Computed values

At the r2SCAN level, Y4GeS3 in R-3m shows a ΔHf of -1.98 eV per atom.

At the r2SCAN level, triclinic disodium tetratellurite in #2 shows a ΔHf of -1.30 eV per atom.

At the r2SCAN level, CrB-type scandium monosilicide shows a ΔHf of -0.87 eV per atom.

At the r2SCAN level, hexagonal KMo3S3 in #176 shows a ΔHf of -0.95 eV per atom.

At the r2SCAN level, cubic V3Co20B6 in #225 shows a ΔHf of -0.19 eV per atom.

According to r²SCAN+rVV10, trigonal TmCoCl in #164 has a ΔHf of -1.34 eV per atom.

At the HSE06+D3 level, ilmenite TiSnO3 shows a ΔHf of -2.41 eV per atom.

At the r2SCAN level, Co2ZrAl in Fm-3m shows a ΔHf of -0.51 eV per atom.

At the r2SCAN level, cubic MnCo in #221 shows a ΔHf of -0.12 eV per atom.

According to r2SCAN, tetragonal SrV4O9 in #85 has a ΔHf of -2.78 eV per atom.

According to r2SCAN, Mn5Al in P4/mmm has a ΔHf of -0.09 eV per atom.

According to r²SCAN+rVV10, orthorhombic Sb3Te in #63 has a ΔHf of 0.04 eV per atom.

According to r2SCAN, HgAs2 in I4122 has a ΔHf of 0.03 eV per atom.

At the r2SCAN level, rhombohedral YMoN3 in #161 shows a ΔHf of -1.05 eV per atom.

At the r2SCAN level, trigonal Ti2NH in #156 shows a ΔHf of -1.31 eV per atom.

According to r²SCAN+rVV10, monoclinic YSb3Se6 in #11 has a ΔHf of -0.72 eV per atom.

According to r²SCAN+U, orthorhombic MgFe3O5 in #63 has a ΔHf of -1.89 eV per atom.

According to r2SCAN, ZnMoN2 in P63mc has a ΔHf of -0.40 eV per atom.

According to r²SCAN+rVV10, triclinic triarsenic acid in #2 has a ΔHf of -1.20 eV per atom. When H5As3O10 (phase not stated) is measured, the formation enthalpy is -1.2136 eV/atom (298 K).

According to r2SCAN, zircon-type scandium orthovanadate has a ΔHf of -3.14 eV per atom.

At the r2SCAN level, orthorhombic AlSiCN in #31 shows a ΔHf of -0.91 eV per atom.

According to r2SCAN, cubic Sr2ZnMoO6 in #225 (no spin) has a ΔHf of -2.59 eV per atom.

At the r2SCAN level, tetragonal Sc4Mn4Si7 in #139 (no spin) shows a ΔHf of -0.53 eV per atom.

According to r2SCAN, cubic Ti2Rh6B in #225 has a ΔHf of -0.73 eV per atom.

At the r2SCAN level, monoclinic Sc3SiTe2 in #12 shows a ΔHf of -1.20 eV per atom.

According to r²SCAN+rVV10, tetragonal AgCuI2 in #122 has a ΔHf of -0.20 eV per atom.

At the r2SCAN level, orthorhombic YCr2B6 in #71 shows a ΔHf of -0.55 eV per atom.

According to r²SCAN+U, rhombohedral ZnMnTi2O6 in #146 has a ΔHf of -2.75 eV per atom.

At the r2SCAN level, orthorhombic LiSi3P3 in #55 shows a ΔHf of -0.28 eV per atom.

At the r2SCAN level, tetragonal magnesium tin nitride in #122 shows a ΔHf of -0.48 eV per atom.

According to r2SCAN, Zr5Co in Cmcm has a ΔHf of -0.02 eV per atom.

According to r2SCAN, monoclinic Zr2Mo2C3 in #12 has a ΔHf of -0.62 eV per atom.